According to r2SCAN meta-GGA, the (010) facet of RuTaTi4 (#12) (6.7 Å thin film) has a specific surface energy of 2.26 J/m^2.